Simulation summary

* O_i defect in amorphous In-Zn oxide, cation ratio In:Zn = 1:3, at a site where it rests at charge 0 as a peroxide ion, with O bonded to Zn at 2.08 Å, In at 2.27 Å, and O bonded to Zn at 2.02 Å, Zn at 2.02 Å, Zn at 2.05 Å, Fermi level at the conduction band minimum, against ½O2: HSE06 (relaxed in HSE06) (remark: a learned potential made the glass; not checked against measurements, and a related check on crystals missed; one site in one model; includes a lasting rearrangement of the glass) formation energy (charge -1) 0.88 eV, formation energy (charge -2) -0.29 eV